Simulation summary

| Formula | Symmetry | System | lab value | Theory | Remark | Result |
|---|---|---|---|---|---|---|
| nickel monoboride | - | slab cut parallel to the (001) plane, roughly 9 angstroms thick | - | GGA-PBEsol | - | lattice constant a 2.891 Å; lattice constant b 7.310 Å; mean distance to the nearest neighbour 1.929 Å; height between the outermost atoms 7.344 Å |
| orthorhombic ordered AgTiSi0.5Ge0.5 | #31 | (100)-oriented surface, 3.8 Å thick film | - | PET-OMat-S (machine-learned potential) | - | surface energy 1.23 J/m² |
| monoclinic ZrO2 | P21/c | (010) surface, 10.4 Å film | ZrO2 (monoclinic, P21/c): mean surface energy = 3.4 J/m² (surface enthalpy, anhydrous surface, averaged over facets, calorimetry on nanoparticles) | LDA | doubtful: it includes the strain energy of another functional's geometry | surface energy 2.74 J/m² |
| tetragonal ordered SrZr0.5Ti0.5O3 | #87 | Ca incorporated on the Sr sublattice, 1/8 substitution | - | GGA-PBEsol | - | theoretical widest gap near the Fermi level 2.711 eV; theoretical gap between filled and empty levels 2.711 eV |
| CdZnSn2O6 | R3 | - | - | GGA-PBEsol | - | volume 12.5 Å³ per atom |
| hexagonal TaSiC2 | #186 | (11-20)-oriented surface, 4.8 Å thick film | - | GGA-PBE | - | work function 4.17 eV |
| cubic copper | #225 | (311)-oriented surface, 4.3 Å thick film | - | LDA | - | mean distance to the nearest neighbour 2.387 Å; distance between the film's outermost nuclei 2.890 Å; shortest distance between two atoms 2.387 Å |
| trigonal HfSTe | #156 | atomically thin sheet, 2 ML | - | rev-vdW-DF2 | doubtful | work function 4.71 eV |
| GeBiSbSe4 | - | atomically thin sheet | - | revPBE | doubtful | electron affinity 5.31 eV |
| GeC | P63/mmc | sheet, 2 layers | - | rSCAN | - | ionization potential 5.18 eV |
| monoclinic PtSnS2Se2 | #12 | - | - | r²SCAN+rVV10+SOC | doubtful: it includes the strain energy of another functional's geometry | energy of formation -0.47 eV per atom |
| InGaPAs | R3m | - | - | LDA | - | lattice constant a 4.035 Å; lattice constant c 19.96 Å |